According to optB88-vdW//r2SCAN+rVV10, the reaction CH3O3S* → CH3O2S* + O* at a full inhibitor layer of methanesulfonic acid (bound by MeSO3H → CH3SO3* + ½ H2; 5.6 per nm²) on TiN (100), bare (1.78 nm² cell) (remark: r2SCAN+rVV10 missed its lab check on layers' densities and losses; the products may lie far above their lowest places) has an energy change of reaction, with the products still adsorbed of 1.37 eV. At the optB88-vdW//r2SCAN+rVV10 level, (tert-butylimido)tris(dimethylamido)tantalum adsorbed on a full inhibitor layer of aniline (bound by aniline → C6H6N* + ½ H2; 5.4 per nm²) on clean (111) surface of copper (1.48 nm² cell) (remark: not checked against measurements) shows a molecular adsorption energy, E(surface + molecule) − E(surface) − E(molecule) of -0.93 eV.